Simulation summary

SCAN gives BaGe7P12 (No. 148) a hole mass (harmonic mean over directions) of 0.467 m_e.

PBEsol predicts that Sr3MgFe2O9 (No. 164) (keeping the Ba3MgFe2O9 lattice) has a net magnetic moment of 0.00 μB/atom.